According to transition-state theory on optB88-vdW//r²SCAN+rVV10 (no better than guessing on published processes), the initial uptake of (2,4-dimethylpentadienyl)(ethylcyclopentadienyl)ruthenium after the inhibitor trimethoxy(propyl)silane (100 Pa; a full layer wherever it stays) on clean Ru(0001) compared with amorphous SiO2 with an OH density of 4.1 nm⁻² (precursor at 10 Pa) (remark: r2SCAN+rVV10 missed its lab check on sticking probabilities; first steps on ideal surfaces, not a film's selectivity; one patch of a glass that a learned potential made; the limits are for a further step that takes 1 s or no time; the slab has a lower form; this approach missed its lab check on selectivity; uptake on Ru(0001) may be too high; uptake on SiO2 is rough) has a lower limit of the common logarithm of the Ru(0001)-to-SiO2 uptake-rate ratio at 150 °C of -16.3 and an orders of magnitude by which uptake on Ru(0001) is faster than on SiO2 at 150 °C, upper limit of -12.1.